First-principles data

reaction Ru(EtCp)2* → Ru(EtCp)* + (EtCp)* on Ru/Si-terminated CsCl-type RuSi(110) by rev-vdW-DF2 (remark: this method puts whole depositions too far uphill) => reaction energy (each species adsorbed separately) -0.88 eV
scission of surface-bound CHCHCHCHC into surface-bound CHCHCHC and CH on the Al/Ir termination of IrAl(110) by optB88-vdW//rev-vdW-DF2 (remark: not checked against measurements) => reaction energy (each species adsorbed separately) 0.34 eV
methylated amorphous SiO2 (a model of SiOCH), with 2.8 Si-CH3 and 1.4 OH per nm², reaction O-H* + Ru(cymene)(chd) → O-Ru(chd)(cymene·H)* (Ru(cymene)(chd) = (1,3-cyclohexadiene)(p-cymene)ruthenium) at a full inhibitor layer of acetic acid (bound by AcOH + OH* → C2H3O2* + H2O; 0.7 per nm²), 1.45 nm² cell by HSE06-D3(BJ)//r2SCAN+rVV10 (remark: not checked against measurements; one patch of a glass that a learned potential made; the slab may have a lower form) => reaction energy (from the separated reactants to the adsorbed products) 0.72 eV
amorphous Al2O3 with 7.2 OH per nm², reaction [C5H7O2]* + Mo(NtBu)2(NMe2)2 → NMe2* + [C5H7O2]Mo(NtBu)2(NMe2)* (Mo(NtBu)2(NMe2)2 = bis(tert-butylimido)bis(dimethylamido)molybdenum) at a full inhibitor layer of acetylacetone (enol) (bound by Hacac + OH* → C5H7O2* + H2O; 3.6 per nm²), less one molecule per cell,, 1.11 nm² cell by optB88-vdW//r2SCAN+rVV10 (remark: not checked against measurements; one patch of a glass that a learned potential made; the slab has a lower form) => reaction energy (from the separated reactants to the adsorbed products) 0.18 eV
splitting of surface-bound MoNI2 into surface-bound MoNI and one iodine adatom on the (001) face of beta-Mo2N terminated by molybdenum and nitrogen by rev-vdW-DF2 (remark: this method puts whole depositions too far uphill) => reaction energy (each species adsorbed separately) -0.56 eV
the reaction Rh(CH3)F5* → RhF5* + CH3* on Al/Rh-terminated RhAl(110) by rev-vdW-DF2 (remark: this method puts whole depositions too far uphill) => reaction energy (each species adsorbed separately) -1.24 eV
*HCHO → *HCO + *H over Ir(211) by optB88-vdW//rev-vdW-DF2 (remark: not checked against measurements) => reaction energy (each species adsorbed separately) -0.62 eV
hexagonal La2O3(0001) surface with a hydroxyl density of 10.0 OH/nm², reaction OH* + aniline → NHPh* + H2O, 1.20 nm² supercell by optB88-vdW//r2SCAN+rVV10 (remark: not checked against measurements; the slab has a lower form; the surface has many forms, and lower ones may exist) => reaction energy (from the separated reactants to the adsorbed products) -0.71 eV, reaction energy (from the separated reactants to the separated products) 0.60 eV, desorption energy of the gaseous product 1.32 eV
ligand loss from adsorbed Al(N(CH3)3) yielding one Al adatom and adsorbed N(CH3)3 on Al-terminated RuAl(100) by rev-vdW-DF2 (remark: this method puts whole depositions too far uphill) => reaction energy (each species adsorbed separately) -0.47 eV
the reaction C2H6* → 2 CH3* on Al-terminated γ-TiAl(110) by r2SCAN+rVV10//rev-vdW-DF2 (remark: not checked against measurements; the slab's lower magnetic state isn't used) => reaction energy (each species adsorbed separately) 0.70 eV
clean Cu(111), etch step XeF2(g) → F (on 3 Cu) + XeF (on 2 Cu) (XeF2 breaking its Xe-F bond), 0.88 nm² surface cell by r2SCAN+rVV10 (remark: not checked against measurements) => reaction energy (from the separated reactants to the product) -2.24 eV
*NH3 → *NH2 + *H over Rh(211) by RPBE//rev-vdW-DF2 (remark: not checked against measurements) => reaction energy (each species adsorbed separately) -0.24 eV
reaction H2* → 2 H* on Ru(0001) precovered with 2.5 chd per nm², 1.59 nm² cell, chd: 1,3-cyclohexadiene by rev-vdW-DF2 (remark: not checked against measurements; an adsorbed state may be short-lived) => reaction energy (each species adsorbed separately) -0.73 eV
the reaction Ti(CH3CH(CH3)O)2* → Ti(CH3CH(CH3)O)(CH3C(CH3)O)* + H* on Si-terminated C49-TiSi2(021) (axes a < c < b) by RPBE//rev-vdW-DF2 (remark: this method puts whole depositions too far uphill; the surface itself rearranges) => reaction energy (each species adsorbed separately) -0.18 eV
amorphous Si3N4 with 4.3×10¹⁴ cm⁻² NH2 and 4.3×10¹⁴ cm⁻² NH, reaction NH2* + OctSH → C8H17S* + NH3 (OctSH = 1-octanethiol), 2.33 nm² supercell by ωB97M-V//r2SCAN+rVV10 (remark: not checked against measurements; its edge-sharing tetrahedra may be unusually reactive; one patch of a glass that a learned potential made; the slab has a lower form) => reaction energy (from the separated reactants to the adsorbed products) -1.02 eV, reaction energy (from the separated reactants to the separated products) -0.49 eV, desorption energy of the gaseous product 0.53 eV
*BHF2 → *BF2 + *H over Mo(110) by RPBE//rev-vdW-DF2 (remark: not checked against measurements) => reaction energy (each species adsorbed separately) -0.09 eV